Calculated properties

r2SCAN+rVV10 run on La6As2P3S (C2/m) finished: reflectance (450 nm) = 30 %, reflectance (550 nm) = 30 %, reflectance (633 nm) = 31 %, reflectance (650 nm) = 32 %
DFT (r2SCAN) run on YCuIn (P6_3/mmc) finished: reflectance (450 nm) = 30 %, reflectance (550 nm) = 47 %, reflectance (633 nm) = 57 %, reflectance (650 nm) = 58 %
DFT (r2SCAN) run on HfIrPt2 (P4/mmm) finished: reflectance (450 nm) = 55 %, reflectance (550 nm) = 47 %, reflectance (633 nm) = 51 %, reflectance (650 nm) = 52 %
r2SCAN+rVV10 run on Y6MgSe8 (Fm-3m) finished: reflectance (450 nm) = 9 %, reflectance (550 nm) = 7 %, reflectance (633 nm) = 23 %, reflectance (650 nm) = 28 %